formula  symmetry  method  remark  maximum zone-center phonon frequency (no LO-TO splitting) [1/cm]
PbY2ZrO6  I-42m  SevenNet-l3i5 (machine-learned potential)  without LO-TO splitting  697